vdW-DF3-opt1 gives the (001) surface of Sc2TiO5 (space group Cmcm) (20.0 Å film) a VBM depth below vacuum of 7.46 eV.